With B1WC, we obtain for Al2GeS (space group I-42d, tetragonal) (P = 2 GPa) a calculated smallest direct gap of 2.229 eV and a median energy of the optical transitions of 4.816 eV.

With r2SCAN, we obtain for YRh2GeP (space group I4mm) a formation energy of -1.09 eV/atom.

With r2SCAN, we obtain for Cd2Zn5Se7 (space group R3m, rhombohedral) a mean electron effective mass of 0.11 m_e.

Calculations on Ti8Co3Ag (space group P4/mmm, tetragonal) with HSE06 (remark: doubtful: it includes the strain energy of another functional's geometry) yield a formation energy of -0.26 eV/atom.

With PBEsol, we obtain for antiperovskite Sr3GeO (space group Pnma, orthorhombic) a reflectance at 589 nm of 45.15 %, a refractive index at 589 nm of 3.614, an extinction coefficient at 589 nm of 2.251, a refractive index at 193 nm of 1.126 and an extinction coefficient at 193 nm of 1.313.

With N12, we obtain for In7P2As4Sb (space group R3m, rhombohedral) a formation energy of -0.13 eV/atom.

Calculations on YMn2SnSi (space group I4mm, tetragonal) with PBEsol (remark: not the ground state) yield a density of 6.613 g/cm³, a mean distance to the nearest neighbour of 2.520 Å, a lattice constant a of 3.929 Å, a lattice constant c of 11.24 Å and a mean distance from the Sn site to its 5 nearest neighbours of 2.602 Å.

Calculations on Ag2NiAu (space group P4/mmm) (at 1.5 GPa) with HISS+SOC yield a volume of 15.4 Å³/atom.

With PET-OMat-S (machine-learned potential), we obtain for LuRh2Ni (space group P4/mmm, tetragonal) a shear modulus (Hill average) of 65.04 GPa, a Young's modulus (Hill average) of 171.2 GPa, an elastic constant C11 of 209.2 GPa, an elastic constant C12 of 112.7 GPa, an elastic constant C13 of 137.4 GPa and an elastic constant C33 of 206.8 GPa.

Calculations on Zr2Au4Ga3 (space group C2/m, monoclinic) with r2SCAN+SOC (remark: doubtful: it includes the strain energy of another functional's geometry) yield a formation energy of -0.46 eV/atom.

With PBEsol, we obtain for Zn7S5Se2 (space group C2/m, monoclinic) a density of 5.548 g/cm³, a mean distance to the nearest neighbour of 2.465 Å, a lattice constant a of 15.72 Å, a lattice constant b of 3.590 Å, a lattice constant c of 8.876 Å and a β of the conventional cell of 112.0 °.

With rigid-ion Morse (force field), we obtain for ordered Ba1.5Sr0.5GeO4 (space group Amm2, orthorhombic) a shear modulus (Hill average) of 47.96 GPa, a Young's modulus (Hill average) of 125.5 GPa, a Poisson's ratio (Hill average) of 0.309, a longitudinal speed of sound in a polycrystal of 5.196 km/s, a transverse speed of sound in a polycrystal of 2.734 km/s and an elastic Debye temperature of 375.1 K.

Calculations on Cd2NiC10N4O8H14Cl4 (space group P-1, triclinic) with LDA yield a formation energy of -0.79 eV/atom.

With r2SCAN, we obtain for NbSb (space group P213, cubic) a bulk modulus of 143 GPa.

Calculations on TaCu2 (space group Immm, orthorhombic) with PET-OMat-S (machine-learned potential) (remark: doubtful: it relaxed to a cell whose proportions differ from the given one's by over 8%) yield a bulk modulus of 165 GPa.

Calculations on Cs2UO2Cl4 (space group C2/m) with PBEsol yield a mean distance from the Cl site to its first shell of neighbours of 2.650 Å.